Computed values

pristine Mo(110), reaction [C5H7O2]* + Mo(C6H6)2 → [C5H7O2]Mo(C6H6)* + C6H6 at a full inhibitor layer of acetylacetone (enol) (bound by Hacac → C5H7O2* + ½ H2; 3.3 per nm²), A = 1.54 nm², P = 10 Pa | transition-state theory on r2SCAN+rVV10 (remark: not checked against measurements; from a constrained structure, not a true saddle; the true top may be higher; with estimated vibrations) | Arrhenius activation energy referenced to the adsorbed state at 250 °C: 1.37 eV | log₁₀ of the Arrhenius prefactor for the surface reaction starting from the adsorbed state, in s⁻¹, at 250 °C: 11.8 | log10 k$_{fwd}$ (k$_{fwd}$ in s⁻¹, adsorbed reactant) at 250 °C: -1.5
pristine am-Al$_2$O$_3$ surface, Hf atom (bonded to 4 Cl, and to 2 O of the surface) of intact adsorbed HfCl4, 0.90 nm⁻² coverage | HSE06 ΔSCF on r2SCAN+rVV10 geometries (remark: its lab check passed, but had no case like this; one small patch, and a learned potential made the glass; its calibration, in a metal, may not carry over; at best metastable, as a reacted form is lower; less sure for a transition metal in a compound) | Hf 4f7/2 core-level binding energy (CLBE, from the surface's pre-adsorption vacuum level, aligned to one measured peak): 23.27 eV
hydroxylated monoclinic HfO2(-111), with 2.3 terminal OH and 2.3 bridging OH per nm², B atom (in B2H6; bonded to 4 H) of reacted B2H6 (rearranged), coverage 0.76 per nm² | r2SCAN ΔSCF on r2SCAN+rVV10 geometries (remark: not checked against measurements; other products may be lower) | ΔBE(B 1s) vs. B bonded to 4 H and B in B$_2$H$_6$(g): -2.98 eV | B 1s chemical shift in the initial-state approximation, referenced to boron bonded to 4 H and one B in the free B$_2$H$_6$ molecule: -1.02 eV | final-state contribution to the B 1s core-level shift relative to B bonded to 4 H and B in gas-phase B$_2$H$_6$: -1.96 eV
clean TiN(100) surface, surface Ti atom (bonded to 5 N, and to C of the adsorbate; level with the adsorbate-free surface's top heavy atom) beside intact adsorbed hexafluoroacetylacetone (enol), 0.86 nm⁻² coverage | r2SCAN+rVV10 (remark: at best metastable, as a reacted form is lower) | shortest Ti-N bond distance: 2.12 angstrom | longest Ti–N bond length: 2.13 angstrom | bond length between surface Ti and adsorbate C: 2.33 angstrom
Mn-containing symmetric tilt CSL boundary Σ13 (431)[$\bar{1}$11] in fcc-Cu, substitutional at Cu site, 1.02 solute atoms/nm² | r²SCAN | min. Mn-Cu interatomic distance, d$_{min}$: 2.55 angstrom | QTAIM (Bader) atomic charge of the Mn solute: 0.79 e | grain boundary expansion relative to the clean boundary, measured along the boundary normal: 0.02 angstrom | Mn solute magnetic moment: 4.15 Bohr magnetons
Si(100)-(2×1), with one H on each dimer atom, band of the antisymmetric Ru-C stretch of CH bonded to two C and Ru (mixed with the skeletal bend at CH bonded to two C and Ru; one mode per cell) at the reacting site after the step Si-H* + RuCp2 → Si-Ru(C5H5)* + CpH, 1.2 nm² cell | PBEsol (remark: the product may have lower forms) | harmonic frequency: 392 cm-1
pristine W(100), one impact of a neutral 15 eV He atom, incident along the normal, on a line that passes 0.93 Å from W at the top and 1.44 Å from W 1.5 Å below the top, slab at 0 K, at the moment of the greatest force on the projectile | r2SCAN molecular dynamics (remark: one trajectory, not a mean) | force felt by the impacting particle: 36.7 eV/Å | instantaneous distance of the projectile from the nearest tungsten atom: 1.21 angstrom | projectile depth d below the host's uppermost atom (d < 0 above it): -0.02 angstrom | projectile kinetic energy E$_k$: 3.16 eV
low-density a-InGaZnO$_4$ model with ρ = 5.53 g·cm⁻³, O atom (bonded to 1 In, 1 Ga and 1 Zn; to 1 In, 1 Ga and 2 Zn without the defect; 3.09 Å from the defect) at an O vacancy (charge +2; the missing O was bonded to 2 In, 1 Ga and 1 Zn; nearest metals Ga at 2.2 Å, In at 2.3 Å, In at 2.6 Å, Zn at 3.7 Å and Zn at 3.7 Å) | HSE06 on r2SCAN geometries (remark: such values missed their lab check; a learned potential made the glass; includes a lasting rearrangement of the glass) | C_Q(¹⁷O): 5.05 MHz